DFT results

- Tl3(HSeO3)(SeO4)·2H2O (space group P1): r2SCAN+rVV10 net magnetic moment 0.00 μB per atom
- AlB₂Ti₂ (space group P6̄m2): r2SCAN net magnetic moment 0.00 μB per atom
- CaYTl2 (space group Fm-3m): PBE net magnetic moment 0.00 μB per atom
- CRu₃Zr (space group Pm3̄m): r2SCAN net magnetic moment 0.00 μB per atom
- Ag₂BrCl (space group P4/mmm): r2SCAN net magnetic moment 0.00 μB per atom
- MgTl (space group R3̄m): r2SCAN net magnetic moment 0.00 μB per atom
- Sn3(PO4)F3 (space group R3): r2SCAN net magnetic moment 0.00 μB per atom
- As₂KSn₂ (space group R3̄m): r2SCAN net magnetic moment 0.00 μB per atom
- LaO₂SSc (space group Amm2): r2SCAN net magnetic moment 0.00 μB per atom
- BCaPt (space group P6̄m2): r2SCAN net magnetic moment 0.00 μB per atom
- CdCl₄O₂Tb₂ (space group P3̄m1): r2SCAN+rVV10 (remark: 4f moments left out) net magnetic moment 0.00 μB per atom
- Hf2O(PO4)2 (space group Cmce): HSE06 net magnetic moment 0.00 μB per atom
- GaIrTi (space group Pnma): PBE net magnetic moment 0.00 μB per atom
- MS2-BLi: r2SCAN+rVV10 net magnetic moment 0.00 μB per atom
- N₂Ra₂Zn (space group I4/mmm): r2SCAN+rVV10 net magnetic moment 0.00 μB per atom
- MgNa₂Pb (space group P6₃/mmc): r2SCAN+rVV10 net magnetic moment 0.00 μB per atom
- BaCa2Bi2 (space group P-3m1): r2SCAN+rVV10 net magnetic moment 0.00 μB per atom
- Ta₂Zr (space group I4/mmm): r2SCAN+rVV10 net magnetic moment 0.00 μB per atom
- Ca3MgCd4Zn2 (space group P4/mbm): PBEsol net magnetic moment 0.00 μB per atom
- LaNi2Sb2 (space group P4/nmm): r2SCAN net magnetic moment 0.00 μB per atom
- Ga₉Ir₅LaPd₂ (space group I4mm): r2SCAN net magnetic moment 0.00 μB per atom
- Sc6RuSb2 (space group P-62m): PBE net magnetic moment 0.00 μB per atom
- TbFeN2 (space group P4/mmm): r2SCAN (remark: 4f moments left out) net magnetic moment 0.00 μB per atom
- Br₂Se₂ (space group Pbcn): r2SCAN+rVV10 net magnetic moment 0.00 μB per atom